Calculated properties

(11-20) trigonal NbTaC surface [P3m1, #156], film 6.2 angstroms in thickness
functional: DFT-PBE
surface energy: 3.3 J/m2